First-principles data

P21/c monoclinic phase of Hf₀.₅Zr₀.₅O₂ with Sc dopants at 6.25% of cation sites and charge-neutralizing O vacancies at 1.56% of sites, coherent with the (001) plane of the polar phase at -2% biaxial strain, in its own most stable orientation, one SQS supercell (Hf₁₅Zr₁₅Sc₂O₆₃)
functional: HSE06 on r2SCAN+rVV10 geometries
remark: not checked against measurements
energy relative to the polar orthorhombic Pca2_1 film: -50.0 meV per formula unit

magnesium-doped ZrO₂, antipolar orthorhombic phase (Pbca), 3.12% of cation sites doped, 1.56% of oxygen sites vacant as compensation, coherent with the (111) plane of the polar phase at +2% biaxial strain, in its own most stable orientation, one SQS supercell (Zr₃₁MgO₆₃)
functional: r2SCAN+rVV10
remark: not checked against measurements
energy relative to the polar orthorhombic Pca2_1 film: 2.9 meV per formula unit

P21/c monoclinic phase of ZrO₂ with Sr dopants at 3.12% of cation sites and charge-neutralizing O vacancies at 1.56% of sites, coherent with the (001) plane of the polar phase at 0% biaxial strain, in its own most stable orientation, one SQS supercell (Zr₃₁SrO₆₃)
functional: HSE06 on r2SCAN+rVV10 geometries
remark: not checked against measurements
energy relative to the polar orthorhombic Pca2_1 film: -41.2 meV per formula unit

antipolar Pbca-ZrO₂ with 6.25% of the host cations replaced by germanium, coherent with the (001) plane of the polar phase at -1% biaxial strain, in its own most stable orientation, one SQS supercell (Zr₃₀Ge₂O₆₄)
functional: DFT-r2SCAN
remark: not checked against measurements
energy relative to the polar orthorhombic Pca2_1 film: 16.0 meV per formula unit

P21/c monoclinic phase of ZrO₂ with Sc dopants at 6.25% of cation sites and charge-neutralizing O vacancies at 1.56% of sites, coherent with the (001) plane of the polar phase at +1% biaxial strain, in its own most stable orientation, one SQS supercell (Zr₃₀Sc₂O₆₃)
functional: HSE06 on r2SCAN+rVV10 geometries
remark: not checked against measurements
energy relative to the polar orthorhombic Pca2_1 film: -57.0 meV per formula unit

P21/c monoclinic phase of HfO₂ with Ca dopants at 3.12% of cation sites and charge-neutralizing O vacancies at 1.56% of sites, coherent with the (001) plane of the polar phase at -2% biaxial strain, in its own most stable orientation, one SQS supercell (Hf₃₁CaO₆₃)
functional: DFT (LDA)
remark: not checked against measurements
energy relative to the polar orthorhombic Pca2_1 film: -30.2 meV per formula unit

P21/c monoclinic phase of HfO₂ with Sr dopants at 3.12% of cation sites and charge-neutralizing O vacancies at 1.56% of sites, coherent with the (111) plane of the polar phase at -2% biaxial strain, in its own most stable orientation, one SQS supercell (Hf₃₁SrO₆₃)
functional: r2SCAN+rVV10
remark: not checked against measurements; the monoclinic phase is strongly distorted
energy relative to the polar orthorhombic Pca2_1 film: 23.0 meV per formula unit

orthorhombic antipolar polymorph of HfO₂ with Pbca symmetry, coherent with the (101) plane of the polar phase at -2% biaxial strain, in its own most stable orientation
functional: DFT-PBEsol
remark: not checked against measurements
energy relative to the polar orthorhombic Pca2_1 film: -25.6 meV per formula unit